crystal & space group & case & method & result & experiment \\
\hline
EuB6 & Pm-3m & - & DFT (PBEsol) & Eg (PBEsol, f bands excluded, Hubbard-I valence) 0.0 eV & - \\
NiThSi & P63/mmc & - & r2SCAN meta-GGA & net spin moment 0.00 μB per atom & - \\
GaCaNaAs2 & Cmc21 & - & HSE06 hybrid DFT & calculated band gap 0.86 eV & - \\
Cu4Na3S4 & P2/m & - & r2SCAN+rVV10, from the optical spectrum & plasma frequency ωp of the free electrons 2.10 eV & - \\
delafossite RhCuO2 & R-3m & temperature: 300 & DFT (PBEsol) & lattice thermal conductivity along the most conductive direction at room temperature from the Boltzmann transport equation with PBEsol 64.74 W m-1 K-1; phonon thermal conductivity κph in the direction where it is lowest, from the Boltzmann equation with the PBEsol functional at room temperature 60.39 W m-1 K-1; lattice thermal conductivity anisotropy κ_max/κ_min at room temperature (PBEsol, BTE) 1.07; PBEsol-BTE mean phonon thermal conductivity at room temperature neglecting phonon-isotope scattering 64.92 W m-1 K-1; mean frequency-normalised phonon line width from PBEsol at room temperature 0.7 %; MFP above which phonons contribute half of κL at room temperature from the Boltzmann transport equation with PBEsol 79.9 nm & - \\
Sn2Ca3Se5 & R-3m & - & r2SCAN+rVV10 & net spin moment 0.00 μB per atom & - \\
Na2KRbBr4 & R-3m & - & the Bethe-Salpeter equation (on r2SCAN's bands) & BSE binding energy of the lowest singlet exciton 0.755 eV; energy of the first bright exciton relative to the lowest singlet exciton 0.000 meV; total oscillator strength density of the lowest-lying bright exciton 2.56 per nm³; oscillator strength f of the lowest-energy bright exciton, maximized over light polarization 7.7 per nm³; singlet–triplet exchange splitting of the lowest exciton 121.4 meV & - \\
TlCl & Cmcm & - & an optimally tuned hybrid with spin-orbit coupling & calculated band gap 3.45 eV & TlCl (cubic, Pm-3m): band gap 3.2 eV \\
In2Au4Rb & I4/mcm & - & r2SCAN+rVV10 & formation energy per atom -0.28 eV per atom & - \\
Mo3SiP2 & P-62m & wavelength: 633, thickness: 10 & r2SCAN meta-GGA & chroma C* 2; solar-weighted absorptance of a planar surface 51 %; daylight transmittance at a film thickness of 10 nm 27 %; width of the energy window where the principal components of Re ε differ in sign 0.00 eV; ΔR between polarizations at 633 nm 3 points & - \\
InMgLi & Pmma & - & a learned potential, on a structure that the potential relaxed and DFT didn't & equilibrium volume V0 from ML force field relaxation only (no DFT relaxation) 20.86 Å^3/atom; formation energy from a machine-learning potential on its own relaxed structure without DFT relaxation -0.170 eV per atom; ΔE_MLIP vs. competing phases (MLIP-relaxed, not DFT-relaxed) 71 meV per atom & - \\
InS & P63/mmc & - & r2SCAN meta-GGA & crystal density 4.43 g cm⁻³; ΔE vs. competing phases -41 meV per atom; energy of cohesion 3.38 eV per atom & InS (Pnnm): density 5.18 g/cm³ \\
Na3VS4 & I-43m & gap: G0W0 & the Bethe-Salpeter equation (on r2SCAN's bands, from G0W0's gap) & calculated excitation energy of the lowest bright exciton (using the G0W0 quasiparticle gap) 1.99 eV & - \\
RuPSe & P21/c & - & r2SCAN meta-GGA & me* 1.29 m_0 & - \\
Nb4TaTe4 & P-1 & - & r2SCAN meta-GGA & formation energy per atom -0.44 eV per atom & - \\
Cs3Te2Cl2 & I4/mmm & - & r2SCAN+rVV10 & crystal density 4.49 g cm⁻³; ΔE vs. competing phases 47 meV per atom; energy of cohesion 3.05 eV per atom; density of states at the Fermi level 0.09 per eV per atom & - \\